Task: estimate the r2SCAN+rVV10 result for ZrV2Te6 [C2/m].
Answer: V-projected spin moment magnitude from a calculation with spin-orbit coupling 1.76 μB and net spin magnetic moment including spin–orbit interaction 3.22 μB per formula unit

Task: estimate the r2SCAN meta-GGA result for Tl-2212 (Tl2Ba2CaCu2O8).
Answer: Cu-projected spin moment magnitude from a calculation with spin-orbit coupling 0.45 μB

Task: estimate the r2SCAN meta-GGA result for Sc4TiSb5 [I4/mmm].
Answer: Ti-projected spin moment magnitude from a calculation with spin-orbit coupling 0.60 μB

Q: What does r2SCAN meta-GGA give for CsNa2HgF6 [C2/m]?
A: The Hg-projected spin moment magnitude from a calculation with spin-orbit coupling is 0.33 μB.

Q: What does r2SCAN+U give for Rb5Pu3O12 [P-62m]?
A: The Pu-projected spin moment magnitude from a calculation with spin-orbit coupling is 1.51 μB and the net spin magnetic moment including spin–orbit interaction is 4.67 μB per formula unit.

Task: estimate the r2SCAN+rVV10 result for CsCuCm2S4 [Cmcm].
Answer: size of the spin moment μS per curium atom with spin-orbit interaction included 6.47 μB

Q: What does r2SCAN meta-GGA give for TaMnRuIr [F-43m]?
A: The Mn-projected spin moment magnitude from a calculation with spin-orbit coupling is 3.96 μB, the Ru-projected spin moment magnitude from a calculation with spin-orbit coupling is 0.53 μB, the Ir-projected spin moment magnitude from a calculation with spin-orbit coupling is 0.34 μB and the net spin magnetic moment including spin–orbit interaction is 4.88 μB per formula unit.

Q: What does r2SCAN meta-GGA give for Ca2CdNpO6 [R3]?
A: The Np-projected spin moment magnitude from a calculation with spin-orbit coupling is 0.95 μB.